{"formula": "hexagonal gallium mononitride", "case": "germanium substitutional on nitrogen, μ_tot(q = 0) = 1 μB, μ_tot(q = -1) = 0 μB", "xc": "DD-r2SCAN", "generalized coordinate change ΔQ, charge states 0/-1 [amu^½ Å]": 1.55, "maximum atomic displacement between charge states 0 and -1 [Å]": 0.08}
{"formula": "monoclinic hafnium(IV) oxide", "sg": "P2_1/c, monoclinic", "case": "iridium interstitial defect, μ_tot(q = +2) = 1 μB, μ_tot(q = +1) = 0 μB", "xc": "HSE06", "generalized coordinate change ΔQ, charge states +2/+1 [amu^½ Å]": 2.55, "maximum atomic displacement between charge states +2 and +1 [Å]": 0.16}